| Compound | Symmetry | System | Theory | Remark | Result |
|---|---|---|---|---|---|
| AgCuAl2 | R3m | (11-20) face, 5.8 Å film | PBEsol | - | N(E) within ~0.2 eV of E_F 0.369 states/eV per atom |
| NiAsSe | P213 | (001) face, 5.9 Å film | r2SCAN | - | N(E) within ~0.2 eV of E_F 0.794 states/eV per atom |
| WVO4 | Cmmm | - | r2SCAN | not the ground state | N(E) within ~0.2 eV of E_F 0.247 states/eV per atom; spin polarization near the Fermi level 68.51 %; maximum atom-resolved spin moment 1.350 μB |
| Al2Pd3 | I4/mmm | (110) face, 4.4 Å film | r2SCAN | doubtful | N(E) within ~0.2 eV of E_F 0.461 states/eV per atom |
| SrCu2N2 | P2/m | (110) face, 7.5 Å film | PBE | - | N(E) within ~0.2 eV of E_F 0.708 states/eV per atom |
| Ti4Al2CN | P-3m1 | - | LDA | - | N(E) within ~0.2 eV of E_F 0.451 states/eV per atom |
| ThCd2 | P6/mmm | - | PBEsol | - | N(E) within ~0.2 eV of E_F 0.803 states/eV per atom; mean Fermi velocity ⟨v_F⟩ 4.615 10⁵ m/s |
| CdAl2 | - | film, in (100) orientation,, about 7 Å thick ({110} on the underlying cubic axes), with Mg for the outermost Cd | PBEsol | - | N(E) within ~0.2 eV of E_F 0.426 states/eV per atom |